Q: What does r2SCAN+SOC give for Al2 N6 Sc3 Y1 (space group #10)?
A: The calculated band gap is 0.74 eV.